1. Tl3Sc3TiSe8 [R-3m]: r2SCAN+rVV10 mean atoms-in-molecules (AIM) basin volume for Tl 29.7 Å³, mean atoms-in-molecules (AIM) basin volume for Sc 10.7 Å³, mean atoms-in-molecules (AIM) basin volume for Ti 10.0 Å³, mean atoms-in-molecules (AIM) basin volume for Se 32.1 Å³
2. BaNi₃Zn₂ [P6/mmm, #191]: r²SCAN mean atoms-in-molecules (AIM) basin volume for Ba 23.0 Å³, mean atoms-in-molecules (AIM) basin volume for Ni 15.5 Å³, mean atoms-in-molecules (AIM) basin volume for Zn 13.9 Å³
3. AgMgAsO₄ [I4̄, #82]: r²SCAN mean atoms-in-molecules (AIM) basin volume for Ag 21.8 Å³, mean atoms-in-molecules (AIM) basin volume for Mg 5.3 Å³, mean atoms-in-molecules (AIM) basin volume for As 7.4 Å³, mean atoms-in-molecules (AIM) basin volume for O 17.6 Å³
4. Tb₃ONSe₂ [C2/m, #12]: r²SCAN mean atoms-in-molecules (AIM) basin volume for Tb 16.1 Å³, mean atoms-in-molecules (AIM) basin volume for O 14.0 Å³, mean atoms-in-molecules (AIM) basin volume for N 17.9 Å³, mean atoms-in-molecules (AIM) basin volume for Se 33.3 Å³
5. Sc₂Co₃Al₉ [Cmcm, #63]: r²SCAN mean atoms-in-molecules (AIM) basin volume for Sc 11.5 Å³, mean atoms-in-molecules (AIM) basin volume for Co 29.1 Å³, mean atoms-in-molecules (AIM) basin volume for Al 10.5 Å³
6. MgPd₂Zn₁₀ [Fmmm, #69]: r²SCAN mean atoms-in-molecules (AIM) basin volume for Mg 7.2 Å³, mean atoms-in-molecules (AIM) basin volume for Pd 18.4 Å³, mean atoms-in-molecules (AIM) basin volume for Zn 15.5 Å³
7. C13H16O4S2 [P21]: r2SCAN+rVV10 mean atoms-in-molecules (AIM) basin volume for C 10.4 Å³, mean atoms-in-molecules (AIM) basin volume for H 6.4 Å³, mean atoms-in-molecules (AIM) basin volume for O 19.0 Å³, mean atoms-in-molecules (AIM) basin volume for S 6.8 Å³
8. C₁₃H₂₂SSi₂ [P1̄, #2]: r2SCAN+rVV10 mean atoms-in-molecules (AIM) basin volume for Si 4.4 Å³, mean atoms-in-molecules (AIM) basin volume for C 14.4 Å³, mean atoms-in-molecules (AIM) basin volume for H 7.1 Å³, mean atoms-in-molecules (AIM) basin volume for S 26.4 Å³
9. Yb₂MnSe₄ [Fd3̄m, #227]: r2SCAN+rVV10 mean atoms-in-molecules (AIM) basin volume for Yb 15.2 Å³, mean atoms-in-molecules (AIM) basin volume for Mn 15.4 Å³, mean atoms-in-molecules (AIM) basin volume for Se 34.8 Å³
10. SrV₂O₆ (strontium metavanadate) [C2/c, #15]: r²SCAN mean atoms-in-molecules (AIM) basin volume for Sr 18.0 Å³, mean atoms-in-molecules (AIM) basin volume for V 7.8 Å³, mean atoms-in-molecules (AIM) basin volume for O 19.1 Å³
11. Np₂Be₄AlSi₃ [P4̄m2, #115]: r²SCAN mean atoms-in-molecules (AIM) basin volume for Np 20.3 Å³, mean atoms-in-molecules (AIM) basin volume for Be 3.6 Å³, mean atoms-in-molecules (AIM) basin volume for Al 15.6 Å³, mean atoms-in-molecules (AIM) basin volume for Si 25.4 Å³
12. ScZr2Ir [Immm]: r²SCAN mean atoms-in-molecules (AIM) basin volume for Sc 11.9 Å³, mean atoms-in-molecules (AIM) basin volume for Zr 19.4 Å³, mean atoms-in-molecules (AIM) basin volume for Ir 30.7 Å³
13. CsMn(PO₄)₂ [C2/m, #12]: r2SCAN+U mean atoms-in-molecules (AIM) basin volume for Cs 36.3 Å³, mean atoms-in-molecules (AIM) basin volume for Mn 6.5 Å³, mean atoms-in-molecules (AIM) basin volume for P 2.9 Å³, mean atoms-in-molecules (AIM) basin volume for O 15.5 Å³
14. Y₃Ni₃Zn [Cmcm, #63]: r²SCAN mean atoms-in-molecules (AIM) basin volume for Y 16.6 Å³, mean atoms-in-molecules (AIM) basin volume for Ni 20.9 Å³, mean atoms-in-molecules (AIM) basin volume for Zn 18.9 Å³
15. K3Pb2NpTe6 [C2/m]: r2SCAN+rVV10 mean atoms-in-molecules (AIM) basin volume for K 22.7 Å³, mean atoms-in-molecules (AIM) basin volume for Pb 27.3 Å³, mean atoms-in-molecules (AIM) basin volume for Np 22.4 Å³, mean atoms-in-molecules (AIM) basin volume for Te 49.1 Å³
16. MgSn₅Br₁₂ [C2/m, #12]: r2SCAN+rVV10 mean atoms-in-molecules (AIM) basin volume for Mg 6.1 Å³, mean atoms-in-molecules (AIM) basin volume for Sn 23.5 Å³, mean atoms-in-molecules (AIM) basin volume for Br 38.1 Å³
17. CrSe₂ (chromium diselenide) [P3̄m1, #164]: r2SCAN+rVV10 mean atoms-in-molecules (AIM) basin volume for Cr 10.1 Å³, mean atoms-in-molecules (AIM) basin volume for Se 25.3 Å³
18. Rb₂CoPdCl₆ [R3̄m, #166]: r2SCAN+U mean atoms-in-molecules (AIM) basin volume for Rb 26.7 Å³, mean atoms-in-molecules (AIM) basin volume for Co 10.5 Å³, mean atoms-in-molecules (AIM) basin volume for Pd 15.5 Å³, mean atoms-in-molecules (AIM) basin volume for Cl 27.6 Å³
19. Ba₃Mg₂Sb₄ [C2/m, #12]: r2SCAN+rVV10 mean atoms-in-molecules (AIM) basin volume for Ba 29.8 Å³, mean atoms-in-molecules (AIM) basin volume for Mg 8.2 Å³, mean atoms-in-molecules (AIM) basin volume for Sb 52.6 Å³
20. GaPO₃S [P1, #1]: r²SCAN mean atoms-in-molecules (AIM) basin volume for Ga 10.1 Å³, mean atoms-in-molecules (AIM) basin volume for P 4.2 Å³, mean atoms-in-molecules (AIM) basin volume for O 17.6 Å³, mean atoms-in-molecules (AIM) basin volume for S 32.5 Å³
21. NaAg₂BiI₆ [R3, #146]: r2SCAN+rVV10 mean atoms-in-molecules (AIM) basin volume for Na 10.1 Å³, mean atoms-in-molecules (AIM) basin volume for Ag 21.0 Å³, mean atoms-in-molecules (AIM) basin volume for Bi 24.5 Å³, mean atoms-in-molecules (AIM) basin volume for I 46.2 Å³
22. CsLiPuS₃ [P2₁/m, #11]: r2SCAN+rVV10 mean atoms-in-molecules (AIM) basin volume for Cs 37.7 Å³, mean atoms-in-molecules (AIM) basin volume for Li 3.4 Å³, mean atoms-in-molecules (AIM) basin volume for Pu 19.1 Å³, mean atoms-in-molecules (AIM) basin volume for S 34.0 Å³
23. LiCuPtO₄ [Imma, #74]: r2SCAN+U mean atoms-in-molecules (AIM) basin volume for Li 3.4 Å³, mean atoms-in-molecules (AIM) basin volume for Cu 9.1 Å³, mean atoms-in-molecules (AIM) basin volume for Pt 12.1 Å³, mean atoms-in-molecules (AIM) basin volume for O 13.1 Å³
24. FeRhIrZn [F4̄3m, #216]: r²SCAN mean atoms-in-molecules (AIM) basin volume for Fe 9.6 Å³, mean atoms-in-molecules (AIM) basin volume for Rh 15.6 Å³, mean atoms-in-molecules (AIM) basin volume for Ir 18.3 Å³, mean atoms-in-molecules (AIM) basin volume for Zn 9.9 Å³
25. Ag₅In₂Sn₂ [P1̄, #2]: r²SCAN mean atoms-in-molecules (AIM) basin volume for Ag 19.5 Å³, mean atoms-in-molecules (AIM) basin volume for In 21.4 Å³, mean atoms-in-molecules (AIM) basin volume for Sn 23.6 Å³
26. TiV₃Fe₄ [P4/mmm, #123]: r²SCAN mean atoms-in-molecules (AIM) basin volume for Ti 10.2 Å³, mean atoms-in-molecules (AIM) basin volume for V 10.7 Å³, mean atoms-in-molecules (AIM) basin volume for Fe 15.2 Å³
27. TiTa₅Mn₆ [Cmmm, #65]: r²SCAN mean atoms-in-molecules (AIM) basin volume for Ti 9.6 Å³, mean atoms-in-molecules (AIM) basin volume for Ta 14.7 Å³, mean atoms-in-molecules (AIM) basin volume for Mn 14.1 Å³
28. Ba₃Al₂Sb₄ [Pnma, #62]: r2SCAN+rVV10 mean atoms-in-molecules (AIM) basin volume for Ba 30.1 Å³, mean atoms-in-molecules (AIM) basin volume for Al 10.7 Å³, mean atoms-in-molecules (AIM) basin volume for Sb 49.8 Å³
29. CoPtTaO6 [P42nm]: r2SCAN+U mean atoms-in-molecules (AIM) basin volume for Co 7.3 Å³, mean atoms-in-molecules (AIM) basin volume for Pt 12.3 Å³, mean atoms-in-molecules (AIM) basin volume for Ta 8.9 Å³, mean atoms-in-molecules (AIM) basin volume for O 10.9 Å³
30. (H₃O)Ga(H₅O₂)F₅·2H₂O [Pc, #7]: r2SCAN+rVV10 mean atoms-in-molecules (AIM) basin volume for Ga 6.4 Å³, mean atoms-in-molecules (AIM) basin volume for O 18.2 Å³, mean atoms-in-molecules (AIM) basin volume for H 1.5 Å³, mean atoms-in-molecules (AIM) basin volume for F 14.9 Å³
31. FeCo₄Pt₅ [Pmmm, #47]: r²SCAN mean atoms-in-molecules (AIM) basin volume for Fe 9.8 Å³, mean atoms-in-molecules (AIM) basin volume for Co 10.1 Å³, mean atoms-in-molecules (AIM) basin volume for Pt 16.9 Å³
32. TiCo₂Zn [P4/mmm, #123]: r²SCAN mean atoms-in-molecules (AIM) basin volume for Ti 9.3 Å³, mean atoms-in-molecules (AIM) basin volume for Co 14.1 Å³, mean atoms-in-molecules (AIM) basin volume for Zn 12.2 Å³